Task: estimate the DFT-r2SCAN result for Sc₃WN₄ in P2/c.
Answer: density of states within about 0.4 eV of the Fermi level 0.166 states/eV per atom

Q: What does DFT-r2SCAN give for LaIrSbO6 in P-31c?
A: The density of states within about 0.4 eV of the Fermi level is 0.407 states/eV per atom, the spin polarisation near the Fermi level is -69.67 %, the largest spin moment on one atom is 0.655 μB and the energy relative to the P312 order is 0.231 meV/atom.